DFT results

r2SCAN meta-GGA gives Hg3SeS2 in Cc a V/N of 27.2 Å³ per atom.

r²SCANh gives PtAgO2 in P2/m a net magnetization of 0.00 μB/atom.

r2SCAN meta-GGA predicts that the (010) BeAg2SiS4 surface in Pc has an ionization potential (IP) of 6.20 eV.

r2SCAN meta-GGA predicts that Ba5P2O2 in Ima2 has a net magnetization of 0.00 μB/atom.

r²SCAN+rVV10 predicts that GaInS3 in Cmc21 has a V/N of 22.3 Å³ per atom.

RPBE gives the (100) TiAs2 surface in Pnnm a RPBE adsorption energy of O of -1.056 eV.

HSE06 hybrid DFT gives HfCuKTe3 in Cmcm a calculated direct gap Eg^dir of 0.31 eV and a calculated electronic band gap Eg with SOC included of 0.12 eV.

Experiment gives CaSnO3 (Pnma) a density of 5.572 g/cm³ (perovskite type, X-ray cell volume). HSE06 hybrid DFT predicts that CaSnO3 in Pnma has a calculated direct gap Eg^dir of 4.33 eV, a crystallographic density Dx of 5.57 g/cm^3 and a formation energy with respect to competing phases of -9 meV per atom.

r²SCAN+U gives Ni2SiO4 olivine a net magnetization of 0.00 μB/atom.

r2SCAN meta-GGA predicts that MnSr15Ge16O48 in Cm (remark: the magnetic order is undecided) has a net magnetization of 0.06 μB/atom.

r²SCAN+rVV10 gives the (112) W5Si3 surface in I4/mcm a WF of 4.64 eV.

HSE06 hybrid DFT predicts that GdB3O6 in C2/c has a calculated direct gap Eg^dir of 7.53 eV.

RPBE predicts that the (001) Co2TiB4 surface in Immm has a RPBE adsorption energy of O of 0.05 eV.

r2SCAN meta-GGA gives PbSb2O6-type CaSb2O6 in P-31m a formation energy per atom of -2.07 eV/atom.

r2SCAN meta-GGA predicts that Pd6Fe7 in Pbam has a V/N of 13.5 Å³ per atom.

r2SCAN meta-GGA gives the (10-13) Pd2GdEuP2 surface in P63/mmc an E_surf of 1.22 J/m^2.

r2SCAN meta-GGA gives ZnFe3 in Fm-3m a weighted surface energy of the Wulff shape of 2.09 J/m^2, a flatness of the minimum-surface-energy crystal shape of 1, an elongation of the equilibrium crystal shape of 1, a sphericity Ψ of the equilibrium particle shape of 0.98 and a ΔEf (5 nm particle) of 0.240 eV/atom.

r2SCAN meta-GGA gives Ir2B in P63/mmc a calculated band gap Eg of 0.00 eV.

r²SCAN+rVV10 gives K2S2 in P-62m a shear modulus of 11 GPa and a Young's modulus E of 28 GPa.

r2SCAN meta-GGA gives Mg2RuSi2 in C2/m a crystallographic density Dx of 4.08 g/cm^3, a formation energy with respect to competing phases of 30 meV per atom, a cohesion energy of 4.18 eV/atom and a total density of states (TDOS) at EF of 0.36 per eV per atom.

r2SCAN meta-GGA gives a B_i center in SnPd3La4 in Pmm2 a B–host binding energy for a single guest atom of -0.66 eV, a partial atomic volume of a single added B atom of 8.4 Å3 and a change in total magnetization of the cell upon insertion of one B atom of 0.00 μ_B.

r2SCAN meta-GGA gives the (0001) Ru3W surface in P63/mmc an E_surf of 2.58 J/m^2.

HSE06 hybrid DFT gives CaAg2Se2 in P-3m1 a calculated direct gap Eg^dir of 1.52 eV and a calculated electronic band gap Eg with SOC included of 1.41 eV.

r²SCANh predicts that ZrTe7Se8O32 in P1 has a net magnetization of 0.00 μB/atom.

HSE06 hybrid DFT gives SnZnCu2SeS3 in Cm a calculated band gap Eg of 1.00 eV.

r²SCAN+rVV10 gives a neutral Mn vacancy in MnPSe3 in C2/m a change in total cell magnetization due to one vacancy of 3.01 μ_B.

HSE06 with independent particles predicts that Ge3TeSe2 in P3m1 (wavelength: 589) has a linear absorption coefficient at a wavelength of 589 nm from HSE06 hybrid-functional bands of 38.59 per μm and an ε∞ (HSE06-IPA) of 21.56.

r2SCAN meta-GGA predicts that Ga2MnTi in P4/mmm has a net magnetization of 0.76 μB/atom.

r2SCAN meta-GGA predicts that a neutral Sc vacancy in Sc4Ag3Zn in P4/mmm (Sc-rich) has a defect formation energy of 1.97 eV.

r²SCAN+rVV10 predicts that HgAg2GeSe4 in Pmn21 has a formation energy per atom of -0.23 eV/atom.

r2SCAN meta-GGA predicts that the (110) surface of Ti2Ni in Fd-3m has a r2SCAN Ead(H2O) of -1.17 eV, a r2SCAN Ead(NH3) of -1.35 eV and a r²SCAN relative adsorption energy ΔΔE_ads(H2O − NH3) of 0.179 eV.

the study of adsorption in HSE06+D4 (starting from r²SCAN's structures) predicts that the (013) Al2Ta surface in Pnma has a HSE06-D4 Ead of H of -0.89 eV.